compound  symmetry  case  theory  V/N [Å³/atom]
GaAlSeS  P3m1  -2% biaxial strain in the (0001) plane  DFT-LDA  22.0
HfMoN$_{2}$  P$\bar{6}$  -  r2SCAN meta-GGA  11.5
YLiAu$_{4}$  R3m  -  DFT (PBEsol)  17.7
Zr$_{3}$C$_{2}$  R$\bar{3}$m  -  MACE-MPA-0 (machine-learned potential)  15.7
HfZrSe$_{2}$Te$_{2}$  C2/m  -2.4% biaxial strain in the (100) plane  r²SCAN+rVV10  27.6
CaPd$_{2}$AsP$_{3}$  Imm2  -  DFT (PBEsol)  19.5
CsK$_{2}$BiF$_{6}$  R3  -  PET-MAD-S 1.6 (machine-learned potential)  21.8
Au5Pt3  P4/mmm  -  HSE06 hybrid DFT  16.6